{"compound": "a-C3H2 (1.812 g/cm3)", "method": "r2SCAN+rVV10", "remark": "a learned potential made the glass", "system pressure [GPa]": 5.6}
{"compound": "amorphous Si82H18 at 2.341 g/cm³", "method": "r2SCAN+rVV10", "remark": "a learned potential made the glass", "system pressure [GPa]": 5.3}
{"compound": "amorphous Si95N5 at 2.368 g/cm³", "method": "r2SCAN+rVV10", "remark": "a learned potential made the glass", "system pressure [GPa]": 0.8}
{"compound": "a-SiCNH (atomic ratio Si:C:N:H = 24:31:28:17, 2.138 g/cm3)", "method": "r2SCAN+rVV10", "remark": "a learned potential made the glass", "system pressure [GPa]": -3.5}
{"compound": "amorphous silicon-boron-carbon-nitrogen (6 at.% Si, 77 at.% B, 12 at.% C and 5 at.% N, 1.938 g/cm3)", "method": "r2SCAN+rVV10", "remark": "a learned potential made the glass", "system pressure [GPa]": -7.1}
{"compound": "a-B–C–N (62 at.% B, 9 at.% C and 29 at.% N, 3.236 g/cm3)", "method": "r2SCAN+rVV10", "remark": "a learned potential made the glass; the glass is under strong stress", "system pressure [GPa]": 27.5}
{"compound": "a-SiBNH (atomic ratio Si:B:N:H = 23:29:25:23, 1.845 g/cm3)", "method": "r2SCAN+rVV10", "remark": "a learned potential made the glass", "system pressure [GPa]": 0.8}
{"compound": "amorphous silicon-boron-carbon (32 at.% Si, 10 at.% B and 58 at.% C, 2.629 g/cm3)", "method": "r2SCAN+rVV10", "remark": "a learned potential made the glass", "system pressure [GPa]": -5.7}
{"compound": "a-CH (atomic ratio C:H = 86:14, 2.165 g/cm3)", "method": "r2SCAN+rVV10", "remark": "a learned potential made the glass", "system pressure [GPa]": 2.9}
{"compound": "amorphous Si67N23H10 at 2.348 g/cm³", "method": "r2SCAN+rVV10", "remark": "a learned potential made the glass", "system pressure [GPa]": -1.3}
{"compound": "amorphous silicon-carbon-nitrogen (60 at.% Si, 27 at.% C and 13 at.% N, 2.200 g/cm3)", "method": "r2SCAN+rVV10", "remark": "a learned potential made the glass", "system pressure [GPa]": -6.4}
{"compound": "amorphous silicon-carbon (22 at.% Si and 78 at.% C, 2.014 g/cm3)", "method": "r2SCAN+rVV10", "remark": "a learned potential made the glass", "system pressure [GPa]": -3.6}